Calculated properties

* PtAuAl in Cmme, 2 + 2 superlattice: r²SCAN mean interatomic distance between platinum and its 14 nearest neighbouring atoms 2.924 Å